Simulation summary

compound	space group	functional	density of states within about 0.4 eV of the Fermi energy [states/eV per atom]
TaMo$_{3}$S$_{5}$Se$_{3}$	Pm	GFN1-xTB (tight binding)	0.286